DFT results

crystal & case & functional & remark & overall energy of reaction per atom etched [eV] \\
\hline
fluorinated monoclinic HfO2(-111), with 18.3 F per nm² & reaction Hf* + 4 F* + 3 HBr(g) → Hf vacancy + HfFBr3(g) + 3 HF(g) at a top Hf atom (originally bonded to 6 F; already out on the surface, 6.3 Å from its lattice site), in a rebuilt form of the surface, 1.31 nm² cell & r2SCAN+rVV10 & this method missed its lab check on which materials etch; the surface has many rebuilt forms, and lower ones may exist; the surface is metastable, as it has a lower form & 3.15 \\